Calculated properties

| crystal | symmetry | functional | result | expt. |
|---|---|---|---|---|
| Rb2In2(Te4O10)(TeO3)2 | P-1 | r²SCAN0 | formation energy -1.35 eV per atom | - |
| PdGa | P213 | HSE06 | lattice constant a 4.911 Å | a = 4.896 Å (cubic P2_13, single crystal, single-crystal X-ray diffraction) |